- Mn₅VO₁₂ [C2/m, no. 12]: r²SCAN+U+rVV10 hole effective mass along the b axis 4.6 m_0, m* of holes at 4° from the normal to (100) 23 m_0
- CuNpO₄ [P2₁/c, no. 14]: r2SCAN m* of holes at 17° from the normal to (100) 2.5 m_0, hole effective mass along the b axis 3.4 m_0, m* of holes at 17° from the c-axis 4.5 m_0